{"compound": "TiIr2", "space_group": "Cmmm", "method": "vdW-DF", "formation energy from the elements [eV atom⁻¹]": -0.81}